SG4 gives the (110) face of TaO2 (tantalum oxide) (I41/a) (film 6.8 angstroms in thickness) (remark: doubtful: it includes the strain energy of another functional's geometry) a surface energy of 0.87 J/m2.
hybrid DFT (HSE06) predicts that the (110) face of BaMg3 intermetallic (Fm-3m) (film 22.0 angstroms in thickness) has an average DOS within approximately ±0.2 eV of the Fermi level of 0.597 states/eV per atom.
HSE12 gives ScCuSnS3 (scandium copper tin sulfide) (Cmc21) a computed bandgap of 2.29 eV.
MS-PBEl gives a neutral Pt_Ni center (site 2 of 2) in PtNi2Ga intermetallic (I-4m2) (32 atoms per supercell) an average DOS within approximately ±0.4 eV of the Fermi level of 1.119 states/eV per atom.
r2SCAN+SOC predicts that a neutral Vac_Se center (site 3 of 4) in Ba2SiSe5 (Cm) (32-atom cell, chemical potentials of the pure elements) (remark: doubtful: it includes the strain energy of another functional's geometry) has a formation energy E_f of 0.23 eV.
PET-OMat-S (machine-learned potential) gives AgCuAl2Te4 (silver copper aluminum telluride) (I-42m) a bulk modulus B0 of 46 GPa.
r2SCAN-L gives Au substituting for Pb (site 2 of 2) in Pb3Sn2HgSe6 (P-1) (1 in 9) an average DOS within approximately ±0.4 eV of the Fermi level of 0.226 states/eV per atom.
r2SCAN+rVV10 gives a Ga_Ge center (site 4 of 6) in ordered Sn0.2Ge0.6Si0.2 (Cm) (1 of 18 replaced) (remark: doubtful) a substitutional energy of 0.00 eV.